gaseous BCl2(hfac), name: dichloro(hexafluoroacetylacetonato)borane
functional: binary-encounter-Bethe (BEB) theory on Hartree-Fock orbitals with an ωB97M-V threshold
remark: not checked against measurements
k_ion (Maxwellian electrons, kBT = 2 eV): 1.9e-16 m³/s
k_ion (Maxwellian electrons, kBT = 3 eV): 2e-15 m³/s
k_ion (Maxwellian electrons, kBT = 5 eV): 1.6e-14 m³/s
k_ion (Maxwellian electrons, kBT = 10 eV): 1e-13 m³/s